Calculated properties

When Ba$_2$SrTi$_3$O$_9$ [Pmm2] (uniaxial strain ∥ [001]: -2.4%) is calculated with DFT (PBE), the cell parameter a is 3.996 Å, the b-axis length is 11.98 Å, the c-axis lattice parameter is 4.048 Å, the density is 5.566 g/cc, the mean distance to the closest neighbouring atom is 2.092 Å and the d$_{min}$(Sr–first shell) is 2.694 Å. We ran DFT (PBEsol) on Sn2Si3C4Ge [R3m] (+1% biaxial strain in the (0001) plane) and found that its cell volume per atom is 14.6 Å^3/atom. When Sm$_4$NiGa$_6$Al$_6$ [Im$\bar{3}$m] is calculated with DFT (PBE), the cell volume per atom is 19.3 Å^3/atom. We ran SevenNet-l3i5 (machine-learned potential) on CrMnSi$_2$ [P2$_1$] (uniaxial strain ∥ [010]: +2%) and found that its elastic strain energy is 2.864 meV/atom and its applied uniaxial stress (σ > 0 for tension) is 3.834 GPa. We ran rev-vdW-DF2 on InGaAl₂N₄ [P4̄2m, tetragonal] and found that its E$_{form}$ is -0.86 eV/atom. We ran MACE-MPA-0 (machine-learned potential) on Li$_2$SbNbO$_6$ [R$\bar{3}$] (+1.5% strain along [0001], no Poisson relaxation) and found that its elastic strain energy is 1.851 meV/atom and its applied uniaxial stress (σ > 0 for tension) is 3.511 GPa. When Na2CoGaO4 [C2/m] (+1.6% uniaxial strain along [010]) is calculated with PET-OMat-S+D3(BJ) (machine-learned potential), the cell volume per atom is 9.9 Å^3/atom. When Li$_3$Cr$_2$MnO$_6$ [P$\bar{1}$] is calculated with r2SCAN meta-GGA, the maximum local spin moment is 3.710 μ_B. When C15 Laves phase TaV$_2$ (-4.5% (001) biaxial strain) is calculated with DFT (PBEsol), the density is 11.18 g/cc, the mean distance to the closest neighbouring atom is 2.525 Å, the d$_{min}$(Ta–first shell) is 2.817 Å, the maximum first-shell bond length around tantalum is 3.025 Å and the ε$_⊥$ (normal to the (001) plane) is 5.260 %. When MnCoNi6 [P4/mmm] is calculated with DFT-LDA, the net magnetic moment μ is 1.04 μ_B/atom. When Au$_3$PdCu$_4$Sn$_4$ [Amm2] is calculated with DFT (PBE) (remark: doubtful: it includes the strain energy of another functional's geometry), the E$_{form}$ is -0.12 eV/atom. We ran rVV10 on GeWS$_2$Se$_2$ [Cm] and found that its cell volume per atom is 22.6 Å^3/atom.